Calculations on the (10-2) surface of monoclinic MoO2 (P21/c) with r2SCAN meta-GGA yield a work function φ of 4.83 eV. When MoO2 (P21/c) is measured, the work function is 5.9 eV (photoemission spectroscopy). Calculations on Sn$_{2}$O$_{3}$ (R$\bar{3}$, No. 148) with r2SCAN meta-GGA yield a shear modulus μ of 19 GPa and a Young's modulus of 47 GPa. Calculations on a (0001)-oriented Hf$_{3}$Ta$_{2}$Ge$_{3}$ surface (P6$_{3}$/mcm, No. 193) with DFT (PBEsol) yield a surface energy of 2.24 J/m^2. With r2SCAN meta-GGA, we obtain for a (211)-oriented In$_{2}$TeS$_{2}$ surface (I4$_{1}$md, No. 109) (remark: may be polar) a surface energy of 0.44 J/m^2. Calculations on a (211)-oriented Pt$_{3}$Sb surface (I4/mmm, No. 139) with r2SCAN meta-GGA (remark: perhaps lowered by a distortion) yield a surface energy of 0.67 J/m^2. With the study of a defect in DD-RSH-CAM (with r2SCAN's lattice and size correction), we obtain for In$_\text{Sn}$ in rutile SnO$_{2}$ (P4$_{2}$/mnm, No. 136) a depth of the defect donor level below the conduction band edge (DD-RSH-CAM functional) of 3.40 eV, a DD-RSH-CAM acceptor ionisation energy of the defect, measured from the valence band edge of 1.82 eV and a distance of the deepest charge transition level from the closer band edge, calculated with DD-RSH-CAM of 1.82 eV. Calculations on a (010)-oriented Sc(SH)S surface (Cmc2$_{1}$, No. 36) with r2SCAN+rVV10 yield a surface energy of 0.11 J/m^2. With r2SCAN+rVV10, we obtain for Mn$_{4}$FeGa (C2/m, No. 12) an incompressibility of 105 GPa. Calculations on Hf$_{6}$CN$_{2}$ (C2/m, No. 12) with r2SCAN meta-GGA yield an incompressibility of 175 GPa. Calculations on Sr$_{24}$Ca$_{7}$MnO$_{32}$ (R3m, No. 160) with PBE0 yield a V/N of 16.4 A^3/atom. With r2SCAN+rVV10, we obtain for Zr3Te2S4 (P-3m1) an incompressibility of 33 GPa. With r2SCAN+U, we obtain for Sr$_{16}$Ni$_{15}$MnO$_{48}$ (Cm, No. 8) an incompressibility of 95 GPa. Calculations on LaZnGeO (P4/nmm, No. 129) with r2SCAN meta-GGA yield a V/N of 19.1 A^3/atom. With r2SCAN meta-GGA, we obtain for Sr$_{11}$GeV$_{24}$O$_{72}$ (Pm, No. 6) a V/N of 12.5 A^3/atom. With r2SCAN meta-GGA, we obtain for Co$_{3}$Sn$_{2}$Si (P1, No. 1) a V/N of 14.1 A^3/atom. With r2SCAN, against HSE06's band edges, we obtain for Li$_\text{Zn}$ in ZnInGaO$_{4}$ (R3m, No. 160) a donor ionization energy of 2.45 eV, an energy separation between the deepest defect level and the nearest band edge of 0.82 eV, an E$_{A}$ − E$_{V}$ of 0.82 eV, a classical capture barrier of 0.53 eV and an acceptor-related photoluminescence band maximum ħω_max of 1.34 eV. Calculations on half-Heusler MgPdSb (F-43m) with r2SCAN+rVV10 yield a total magnetic moment per atom of 0.00 μ_B/atom. Calculations on Ti4In2CO (P-3m1) with r2SCAN+rVV10 yield a V/N of 14.5 A^3/atom. With HSE06+D3, we obtain for Pb$_{24}$O$_{23}$Te (Amm2, No. 38) an E$_{form}$ of -0.98 eV per atom. With HSE06 with spin-orbit coupling, we obtain for MgCdSi$_{2}$P$_{4}$ (I$\bar{4}$2m, No. 121) a HSE06 direct–fundamental gap difference including SOC of 0.02 eV and a HSE06 band gap reduction due to spin-orbit coupling of 0.00 eV. With r2SCANh, we obtain for Li$_{2}$HfN$_{2}$ (P$\bar{3}$m1, No. 164) a total magnetic moment per atom of 0.00 μ_B/atom. Calculations on CuMg$_{2}$GaTe$_{4}$ (I$\bar{4}$2m, No. 121) with the study of doping limits (r2SCAN, against HSE06's band edges) yield an E$_{CBM}$ − E$_{pin}$ for n-type doping of 0.624 eV and a p-type pinning energy relative to the VBM of 0.47 eV. Calculations on Sc$_{3}$S (Cmcm, No. 63) with r2SCAN meta-GGA yield a surface energy for the energetically favored orientation and termination of 0.89 J/m^2. Calculations on hexagonal YGaO$_{3}$ (P6$_{3}$cm, No. 185) with r2SCAN+rVV10 yield a D$_{calc}$ of 5.61 g/cm3, an energy above the convex hull of competing phases of 37 meV/atom and a cohesive energy per atom of 6.21 eV per atom. Calculations on GeNb2Te4 (P21/c) with r2SCAN+D4 yield an incompressibility of 36 GPa. With r2SCAN+rVV10, we obtain for the (112) surface of AgCuZnSnTe4 (I-4) (remark: may be polar) a surface energy of 0.49 J/m^2. Calculations on Co$_{8}$(PO$_{4}$)$_{4}$BrF$_{3}$ (P1, No. 1) with r2SCAN+U (remark: the magnetic order is undecided) yield a total magnetic moment per atom of 0.00 μ_B/atom. With r2SCAN meta-GGA, we obtain for ScMnSi$_{2}$ (Pbam, No. 55) an incompressibility of 106 GPa. Calculations on AcPtI (P$\bar{3}$m1, No. 164) with r2SCAN meta-GGA yield a V/N of 36.3 A^3/atom. Calculations on V$_{2}$TcOs (Fm$\bar{3}$m, No. 225) with r2SCAN meta-GGA yield a maximum local magnetic moment of 0.44 μ_B, a net magnetization of 0.13 T, a Fermi-level spin polarization magnitude of 59 % and a magnetic energy difference ΔE = E$_{other}$ − E$_{FM}$ (lowest-energy other order) of 5 meV per magnetic atom. Calculations on Pt3ZnB (R-3m) with r2SCAN meta-GGA yield a D$_{calc}$ of 15.42 g/cm3, an energy above the convex hull of competing phases of -2 meV/atom, a cohesive energy per atom of 5.37 eV per atom and a D(E$_{F}$) of 0.17 per eV per atom. Calculations on YTaRu$_{2}$ (Fm$\bar{3}$m, No. 225) with r2SCAN meta-GGA yield a V/N of 17.2 A^3/atom.